Calculated properties

Within HSE06 ΔSCF on r²SCAN geometries, a nearest-neighbor F$_{i}$–Na$_{Ca}$ pair in cubic calcium fluoride (charge 0, atom: Na with 8 F at 2.18 to 2.81 Å, part of the defect) (remark: such values missed their lab check, which had only other elements) is found to have a Na 1s core-level shift with respect to Na_Ca in the -1 charge state of 0.52 eV.